DFT results

compound, space group, system, method, remark, result
amorphous InGaZnO_x (In/Ga/Zn molar ratio 3/1/2), -, "O atom (bonded to 2 In and 2 Ga at 1.91 to 2.43 Å), melt-quench model no. 7, without defects", HSE06 on r2SCAN geometries, such values missed their lab check; a learned potential made the glass, C_Q(¹⁷O) 4.77 MHz
surface reaction cyclo[C(CH3)CH2CH2CH2CH2](ads) → cyclo[C(CH3)CH2CH2CH2CH](ads) + H(ads) on Ir(211), -, -, optB88-vdW//rev-vdW-DF2, not checked against measurements, ΔE of reaction with adsorbates at infinite separation -0.90 eV
bare Cu(111) slab, -, "reaction Hf(NEtMe)4 → C12H31HfN4* + H* (by C-H scission; Hf(NEtMe)4 = tetrakis(ethylmethylamido)hafnium) at a full inhibitor layer of butylphosphonic acid (bound by BuPO3H2 → PC4H10O3* + ½ H2; 5.4 per nm²), 1.48 nm² slab cell, gas phase at 10 Pa", transition-state theory on rev-vdW-DF2//r2SCAN+rVV10, "not checked against measurements; a surface atom is drawn up, over an unknown barrier; from a constrained structure, not a true saddle; with estimated vibrations", "Arrhenius activation energy at 250 °C, relative to the adsorbed state 3.65 eV; common logarithm of the forward reaction rate coefficient (per second, from the adsorbed state) at 250 °C -22.8; log10 of the fraction of impinging molecules that react at 250 °C -39.2"
t-HfO2:Er (P42/nmc) with 12.5% Er on the cation sublattice and 3.12% charge-compensating V_O on the O sublattice, -, "stress-free, Hf28Er4O62 SQS supercell, one configuration", r2SCAN+rVV10, "this method missed its lab check; the tetragonal cell is distorted, and is tetragonal only on average", "εr^S (static, mean) 29.5; lowest eigenvalue of the clamped static dielectric tensor 26.4; intermediate principal low-frequency dielectric constant at constant strain, ionic plus electronic 29.9; largest principal static relative permittivity ε^S 32.1"
"OH/H2O-terminated AlN(0001) (3:1, one adsorbate on each top Al atom)", -, "Cl atom (bonded to Hf; accepting 3 H bonds from O; one of 4 alike) of intact adsorbed HfCl4, 1.00 nm⁻² coverage", r2SCAN on r2SCAN+rVV10 geometries, "the slab has an unscreened polarization field; the surface is metastable, as it has a lower form; at best metastable, as a reacted form is lower; a bond of the surface opens", "ground-state Bader charge of Cl -0.69 e; final-state Bader charge of Cl, including the core-hole charge 0.03 e; increase in the adsorbate's Bader electron population with the core hole (an overestimate of the charge transfer) 0.17; range (max − min) of Cl 2p3/2 shifts over like atoms in the initial-state approximation 0.35 eV"
antiparallel bilayer of BN in Ab Cb stacking, -, "stacking written from the bottom layer up, anion sites capitalized", LDA, not checked against measurements, valence band edge referenced to the upper vacuum level -6.114 eV; conduction band minimum relative to the top vacuum level -2.142 eV
"thermal-mode ALD of CoSi, step 1 Co(CH2CHCH2)(CO)3, step 2 SiH2I2, on the CoSi(100) growth surface with both Co and Si in the terminating layer", -, "doses: 10 Pa for 2 s then 100 Pa for 10 s, with 5 s purges", a mean-field microkinetic model on RPBE//rev-vdW-DF2 (worse than guessing on published processes), "this model missed its lab check; growth from the precursor alone may be false; the model has no sink for the precursor's carbon, so any that stays limits growth; some by-products' volatility is assumed; no growth of CoSi, with solid C favoured; that may be false, as this functional puts deposition too far uphill", net Co GPC at 100 °C 0.0068 atoms/nm²; net Si GPC at 100 °C 0.014 atoms/nm²
zinc-blende AlP, F-43m, "vacancy on P's site, charge +1, no free-carrier scattering", HSE06 (partly with r2SCAN force constants) + T-matrix and Boltzmann transport, "the same calculation in r2SCAN missed its lab check on dopants that give free carriers; the defect's scattering is probably a little low; a lower structure may have been missed; this charge state may not be the stable one; rough, as an atom is too loosely held to be harmonic", 300 K lattice thermal conductivity at a defect density of 1E17 cm-3 104 W/(m·K); κ_lat(300 K) at a defect concentration of 1×10¹⁸ cm⁻³ 98.9 W/(m·K); lattice thermal conductivity (LTC) with 1 × 10^19 defects/cm^3 at T = 300 K 75.9 W/(m·K); κL at 300 K with 1 × 10²⁰ defects/cm³ 34.0 W/(m·K); lattice thermal conductivity at 300 K for a defect concentration of 1 × 10²¹ cm⁻³ 10.1 W/(m·K)
freestanding (001)-oriented tetragonal ZrO2 (P42/nmc) thin film with a thickness of 8 cation layers, -, "Miller indices refer to a 3.6 × 3.6 × 5.2 Å cell, 2 O per 26 Å² cell on each surface replaced by 2 F each", HSE06 on r2SCAN+rVV10 geometries, "not checked against measurements; the film left that phase as it relaxed, and what it became depends on the search; the k-mesh can miss a band edge", E_vac − E_VBM averaged over both surfaces 9.43 eV; E_vac − E_CBM averaged over both faces 3.80 eV; calculated VBM–CBM gap (counting any surface states) 5.62 eV
gaseous IrCl2Br⁻, -, "doublet, anion of: bromodichloroiridium", ωB97M-V//ωB97X-D3(BJ), a ground state's spin is unsure, quartet–doublet electronic energy gap (EQ − ED) 0.13 eV
reaction Ru(CH2CHCHCH2)(PhEt)(g) + 13/2 HCHO(g) → Ru(s) + 6 C2H2(g) + 13/2 CO(g) + 17/2 H2(g), -, PhEt: ethylbenzene, ωB97M(2) with measured sublimation enthalpies, the same calculation in ωB97M-V missed its lab check, 298 K reaction enthalpy 12.97 eV
amorphous In2O3, -, "O atom (bonded to 4 In at 2.14 to 2.28 Å) (the higher in coupling of 2 such), melt-quench model no. 3, without defects", r2SCAN with semicore states, "such values missed their lab check; a learned potential made the glass; the sign means little, as η is near 1", C_Q(¹⁷O) 1.89 MHz